HSEsol+SOC run on BaAgAl2Si [Imm2, No. 44], in the BaMgAl2Si lattice finished: density of states within about 0.2 eV of the Fermi level = 0.252 states/eV per atom
DFT (LDA) run on CaBiN [Pmmn, No. 59] finished: density of states within about 0.2 eV of the Fermi level = 0.180 states/eV per atom
MS-B86bl run on MgPt4PdSb [P4/mmm, No. 123] finished: volume = 16.7 Å³/atom
DFT-r2SCAN run on CuMgPtSb [F-43m, No. 216] finished: density = 9.969 g/cm³, mean distance to the nearest neighbour = 2.797 Å, lattice constant a = 6.460 Å, mean distance from the Cu site to its 8 nearest neighbours = 2.797 Å
DFT-r2SCAN run on TiNb2Co [Imm2], on the lattice of TiMo2Co finished: mean distance to the nearest neighbour = 2.591 Å, mean distance from the Nb site to its first shell of neighbours = 2.780 Å
DFT-r2SCAN run on Mg3Zn2O5 [R-3m] finished: lattice constant a = 2.994 Å, lattice constant c = 36.53 Å, density = 4.984 g/cm³, mean distance to the nearest neighbour = 2.104 Å
PET-MAD-S 1.6 (machine-learned potential) run on ordered Sc0.25In0.5Al0.25N [Cmmm, No. 65], under uniaxial strain of -2% in the [001] direction finished: energy relative to the unstrained cell = 4.844 meV/atom, uniaxial stress, positive in tension = -7.091 GPa
DFT-PBEsol run on NbRuSi2 [P4/nmm, No. 129] finished: density of states within about 0.2 eV of the Fermi level = 0.625 states/eV per atom, shear modulus (Hill average) = 91.10 GPa, Young's modulus (Hill average) = 232.7 GPa, elastic constant C11 = 264.6 GPa, elastic constant C12 = 156.8 GPa, elastic constant C13 = 108.7 GPa
rev-vdW-DF2 run on CdSn2Se2Te [P3m1, No. 156], ε_biax = -1.5% in the (0001) plane finished: calculated band gap = 0.00 eV
DFT-HSE06 run on InAu2AsS4 [P1, No. 1] finished: calculated band gap = 1.79 eV
DFT (LDA) run on SAt [P-1, No. 2], in the SeAt lattice (remark: doubtful: it relaxed to a cell whose proportions differ from the given one's by over 8%; without LO-TO splitting) finished: top optical phonon = 425 cm-1
DFT-HSE06 run on Zr3Pt [Pm-3n, No. 223] finished: shear modulus (Hill average) = 25.90 GPa, Young's modulus (Hill average) = 73.20 GPa, elastic constant C11 = 228.4 GPa, elastic constant C12 = 96.43 GPa, elastic constant C44 = 12.19 GPa, Poisson's ratio (Hill average) = 0.413
DFT (LDA) run on HfIrCoAl [F-43m, No. 216] finished: volume = 14.1 Å³/atom
HISS+SOC run on tetragonal perovskite BaTiO3, ε_biax = -1.6% in the (110) plane finished: calculated band gap = 4.03 eV; vs observed: unstrained BaTiO3 (perovskite, P4mm): band gap = 3.22 eV
DFT-r2SCAN run on Ca3ZnO4 [Cmmm, No. 65] finished: longest distance from Zn to its first shell of neighbours = 2.334 Å
r2SCAN+rVV10 run on AuTlBr4 [C2/m, No. 12] finished: energy of formation = -0.67 eV/atom
rev-vdW-DF2 run on Fe9ZnCd2 [Cmmm, No. 65] (remark: doubtful) finished: net moment = 0.82 μB/atom
DFT-r2SCAN run on Sc2HfCu [P4/mmm] finished: resistivity from phonons at 300 K (in the basal plane) = 42.16 μΩ cm, resistivity from phonons at 300 K (along c) = 75.76 μΩ cm, electron-phonon coupling constant λ = 0.605, electrons' mean free path at 300 K = 2.671 nm
MS2 run on Ru3Rh2Pt [P3m1] finished: density of states within about 0.2 eV of the Fermi level = 1.071 states/eV per atom
DFT-HSE06 run on NiGe [P4/nmm, No. 129] (remark: without LO-TO splitting) finished: top optical phonon = 279 cm-1
DFT-r2SCAN run on InGa5Sb6 [P3m1, No. 156] finished: energy of formation = -0.21 eV/atom
DFT-r2SCAN run on Pt8NiPd [P4/m] finished: volume = 14.9 Å³/atom
HSEsol run on ordered In0.75Ga0.25P0.25Sb0.75 [R3m, No. 160] finished: volume = 30.1 Å³/atom
AM05 run on ordered AgBr0.2I0.8 [I4/mmm, No. 139], ε_biax = -1% in the (110) plane finished: energy relative to the unstrained cell = 1.363 meV/atom, mean in-plane stress, positive in tension = -0.833 GPa